formula, theory, remark, result
crystalline Ti3YC4/amorphous Al2O3 gate stack, r²SCAN with HSE06 band edges, a learned potential made the glass; doubtful, φBp 5.004 eV
Ru3Cu/amorphous Al2O3 gate stack, r²SCAN with HSE06 band edges, a learned potential made the glass; doubtful, φBp 3.937 eV
crystalline Ti3NbC4/amorphous HfO2 gate stack, r²SCAN with HSE06 band edges, a learned potential made the glass; doubtful, φBp 3.508 eV
amorphous Ta0.8Dy0.2O2.3 on top of 4H-SiC, r²SCAN with hybrid band edges, a learned potential made the glass; 4f levels left out, valence band step from Ta0.8Dy0.2O2.3 to 4H-SiC 2.277 eV
Ba3Zr/amorphous HfO2 gate stack, r²SCAN with HSE06 band edges, a learned potential made the glass; doubtful, φBp 4.614 eV
Ru3Ir on amorphous SiO2, r²SCAN with HSE06 band edges, a learned potential made the glass; doubtful, φBp 4.815 eV
amorphous Al0.5B0.5O0.91N0.39 on top of GaN, r²SCAN with hybrid band edges, a learned potential made the glass, valence band step from Al0.5B0.5O0.91N0.39 to GaN 0.308 eV
"crystalline Ti3MoC4/amorphous HfO2 gate stack, with 2 O/nm² at the interface", r²SCAN with HSE06 band edges, a learned potential made the glass; doubtful, φBp 2.715 eV
amorphous Zr0.6Si0.4O1.45N0.36 on 4H-SiC, r²SCAN with hybrid band edges, a learned potential made the glass, valence band step from Zr0.6Si0.4O1.45N0.36 to 4H-SiC 1.339 eV
Ti3In/amorphous HfO2 gate stack, r²SCAN with HSE06 band edges, a learned potential made the glass; doubtful, φBp 4.211 eV
IrSn on amorphous ZrO2, r²SCAN with HSE06 band edges, a learned potential made the glass; doubtful, φBp 3.579 eV
Ti3La/amorphous HfO2 gate stack, r²SCAN with HSE06 band edges, a learned potential made the glass; doubtful, φBp 4.53 eV
Y3Zr on amorphous ZrO2, r²SCAN with HSE06 band edges, a learned potential made the glass; doubtful, φBp 4.284 eV
Be3Mg/amorphous HfO2 gate stack, r²SCAN with HSE06 band edges, a learned potential made the glass; doubtful, φBp 4.547 eV
largely disordered Sr3Cd/amorphous Al2O3 gate stack, r²SCAN with HSE06 band edges, a learned potential made the glass; doubtful, φBp 5.407 eV
amorphous La0.7Y0.3O1.29N0.14 on top of 4H-SiC, r²SCAN with hybrid band edges, a learned potential made the glass, valence band step from La0.7Y0.3O1.29N0.14 to 4H-SiC 0.472 eV
crystalline TaZrC2 on amorphous HfO2 with 4.5 O/nm² between them, r²SCAN with HSE06 band edges, a learned potential made the glass; doubtful, φBp 4.386 eV
crystalline Tc3Nb on amorphous HfO2 with 2 O/nm² between them, r²SCAN with HSE06 band edges, a learned potential made the glass; doubtful, φBp 3.676 eV
crystalline Hf3TaC4 on amorphous HfO2 with 7 O/nm² between them, r²SCAN with HSE06 band edges, a learned potential made the glass; doubtful, φBp 4.456 eV
CaTa on amorphous ZrO2, r²SCAN with HSE06 band edges, a learned potential made the glass; doubtful, φBp 4.346 eV
amorphous Ga0.8Y0.2O1.5 on top of GaN, r²SCAN with hybrid band edges, a learned potential made the glass, valence band step from Ga0.8Y0.2O1.5 to GaN 1.029 eV
amorphous Al0.6Si0.4O1.24N0.31 on GaN, r²SCAN with hybrid band edges, a learned potential made the glass, valence band step from Al0.6Si0.4O1.24N0.31 to GaN 0.547 eV
IrTa/amorphous Al2O3 gate stack, r²SCAN with HSE06 band edges, a learned potential made the glass; doubtful, φBp 4.279 eV
amorphous Si0.8Ti0.2O2 on GaN, r²SCAN with hybrid band edges, a learned potential made the glass, valence band step from Si0.8Ti0.2O2 to GaN 2.388 eV